DD-r2SCAN run on monoclinic gallium(III) oxide, complex formed by the hydrogen interstitial and lithium replacing gallium, on the Ga site with 4 O neighbours at a mean 1.84 Å, net spin 1 μB at charge +2 and 2 μB at charge +1 (remark: the same atoms are lower as another defect) finished: configuration-coordinate difference ΔQ between the q = +2 and q = +1 equilibrium geometries = 4.29 amu^½ Å, peak atomic displacement for the +2/+1 charge-state pair = 0.63 Å